Computed values

Ba4MgAl [P4/mmm], on the lattice of Ba4MgIn
functional: HISS
lowest optical phonon at the zone centre (negative if imaginary): 26.07 cm⁻¹

W₃B₂ [P4/mbm]
functional: HISS
lowest optical phonon at the zone centre (negative if imaginary): 107.4 cm⁻¹

matlockite-type PbFI
functional: r2SCAN
lowest optical phonon at the zone centre (negative if imaginary): 36.15 cm⁻¹

AlMnF₅ [Immm], +0.8% biaxial strain in the (100) plane
functional: HSE06
lowest optical phonon at the zone centre (negative if imaginary): 69.60 cm⁻¹

AsSeCl [P3m1], +3% biaxial strain in the (0001) plane
functional: rVV10
lowest optical phonon at the zone centre (negative if imaginary): 83.04 cm⁻¹

Zn₂CuHf [F4̄3m]
functional: HSE06
lowest optical phonon at the zone centre (negative if imaginary): 144.1 cm⁻¹

Ir₅Nb [Cmmm]
functional: r2SCAN
lowest optical phonon at the zone centre (negative if imaginary): 115.9 cm⁻¹

CdAg₂GeS₂Se₂ [Fmm2]
functional: PET-OMat-S (machine-learned potential)
lowest optical phonon at the zone centre (negative if imaginary): 31.57 cm⁻¹

PtRhTi₂Ge₂ [P6̄m2]
functional: PET-OMat-S (machine-learned potential)
lowest optical phonon at the zone centre (negative if imaginary): 62.94 cm⁻¹

BeCN₂ [I4̄m2], at 2.5 GPa
functional: r2SCAN
lowest optical phonon at the zone centre (negative if imaginary): 365.2 cm⁻¹

R-niobium pentoxide
functional: PBEsol
lowest optical phonon at the zone centre (negative if imaginary): 118.7 cm⁻¹
mean electronic relative permittivity: 5.249
long-wavelength refractive index (mean over directions): 2.291
experiment: Nb2O5 (B, C2/c): refractive index 2.64 (at 632.8 nm)

Zn₄MgS₅ [R3m]
functional: PET-OMAD-S (machine-learned potential)
lowest optical phonon at the zone centre (negative if imaginary): 42.32 cm⁻¹

Sc₂SSeTe [P2₁/m]
functional: rVV10
lowest optical phonon at the zone centre (negative if imaginary): 56.76 cm⁻¹

AlIrMnTa [F4̄3m], -0.75% uniaxial strain along [111]
functional: PBEsol
lowest optical phonon at the zone centre (negative if imaginary): 172.1 cm⁻¹

AlSb [F-43m], +1.5% biaxial strain in the (110) plane
functional: r2SCAN
lowest optical phonon at the zone centre (negative if imaginary): 302.9 cm⁻¹
mean electronic relative permittivity: 10.38
long-wavelength refractive index (mean over directions): 3.221
experiment: unstrained AlSb (cubic, F-43m): electronic permittivity 10.2; unstrained AlSb (zincblende, F-43m): refractive index 3.4 (at 785 nm)

TiAg₂BaF₈ [P2/m], at 4 GPa
functional: PBEsol
lowest optical phonon at the zone centre (negative if imaginary): 45.81 cm⁻¹
mean electronic relative permittivity: 3.237
long-wavelength refractive index (mean over directions): 1.799

TaLaPO [P4/nmm]
functional: HSE06
lowest optical phonon at the zone centre (negative if imaginary): 58.64 cm⁻¹

CuIn2AsSe2 [I-4m2], +1.5% biaxial strain in the (001) plane
functional: r2SCAN
remark: doubtful
lowest optical phonon at the zone centre (negative if imaginary): 46.46 cm⁻¹

Sn₂SeTe [R3̄m], on the lattice of Pb2SeTe
functional: PET-OMat-S (machine-learned potential)
lowest optical phonon at the zone centre (negative if imaginary): -67.31 cm⁻¹

Cu2GaAlTe4 [I-4]
functional: PBEsol
lowest optical phonon at the zone centre (negative if imaginary): 56.62 cm⁻¹

Zn₅SSe₄ [R3m], +2.4% biaxial strain in the (11-20) plane, other dimensions held
functional: r2SCAN
lowest optical phonon at the zone centre (negative if imaginary): 39.74 cm⁻¹

NiFe₂Mn [I4/mmm], -1% biaxial strain in the (001) plane
functional: MEAM (force field)
lowest optical phonon at the zone centre (negative if imaginary): 166.2 cm⁻¹

CrCuTe4 [P2/m], -1.5% biaxial strain in the (100) plane
functional: PBEsol
lowest optical phonon at the zone centre (negative if imaginary): 53.82 cm⁻¹

SnCdCu₂S₂Te₂ [Fmm2], at 2 GPa
functional: MACE-MPA-0 (machine-learned potential)
lowest optical phonon at the zone centre (negative if imaginary): 48.36 cm⁻¹

Zn₂HgPbS₄ [R3m], on the lattice of CdHgZn2S4
functional: r2SCAN
lowest optical phonon at the zone centre (negative if imaginary): -35.81 cm⁻¹

tungsten dioxide [Fm3̄m], -0.5% biaxial strain in the (001) plane
functional: PET-MAD-S 1.6 (machine-learned potential)
lowest optical phonon at the zone centre (negative if imaginary): 414.0 cm⁻¹

Zn₃SSeTe [Imm2]
functional: r2SCAN
lowest optical phonon at the zone centre (negative if imaginary): 59.09 cm⁻¹

NiRh₂Ti [P4/mmm]
functional: PBEsol
lowest optical phonon at the zone centre (negative if imaginary): 175.8 cm⁻¹

InAg₃La₂ [Cm]
functional: PBEsol
lowest optical phonon at the zone centre (negative if imaginary): 55.83 cm⁻¹
electron-phonon coupling constant λ: 0.497
electrons' mean free path at 300 K: 3.632 nm

copper gallium sulfide [P4̄m2], on the lattice of CuGaSe2
functional: HSE06
lowest optical phonon at the zone centre (negative if imaginary): 66.61 cm⁻¹

coloradoite (mercury telluride), -4.5% biaxial strain in the (001) plane
functional: r2SCAN
lowest optical phonon at the zone centre (negative if imaginary): 102.8 cm⁻¹

dicalcium silicate [P2₁/m]
functional: PBEsol
lowest optical phonon at the zone centre (negative if imaginary): -69.22 cm⁻¹
mean electronic relative permittivity: 3.203
long-wavelength refractive index (mean over directions): 1.790
experiment: Ca2SiO4 (larnite): refractive index 1.715 (at 589 nm, single tabulated value)